DFT results

## MgY₂Rh [P4/mmm], neutral He interstitial defect (Heᵢ), 32-atom supercell
N12 results
density of states within about 0.4 eV of the Fermi level: 0.771 states/eV per atom

## PtNi₅Se₈ [I-4m2], neutral Se interstitial (Seᵢ), 28-atom supercell
LDA results
density of states within about 0.4 eV of the Fermi level: 0.653 states/eV per atom

## Ga₄N₃As [Pm], Si on the As site (Si_As), 1 out of 4
PBEsol results
density of states within about 0.4 eV of the Fermi level: 0.090 states/eV per atom

## HfTi3VN5 [Cm]
PBEsol results
density of states within about 0.4 eV of the Fermi level: 0.424 states/eV per atom

## Sc₆Ag₅Cu [Immm]
N12 results
density of states within about 0.4 eV of the Fermi level: 1.037 states/eV per atom

## ZrCu₄Al [F-43m], Cd on the Al site (Cd_Al), 25% Cd doping
PBEsol results
density of states within about 0.4 eV of the Fermi level: 0.472 states/eV per atom

## CuSnSb₂ [I-42d], neutral Sb vacancy (V_Sb), 32-atom supercell
EV93 results
density of states within about 0.4 eV of the Fermi level: 0.518 states/eV per atom

## L12 Ni₃In, Si on the Ni site (Si_Ni), 1 out of 24
PBEsol results
density of states within about 0.4 eV of the Fermi level: 1.090 states/eV per atom
largest spin moment on one atom: 0.001 μB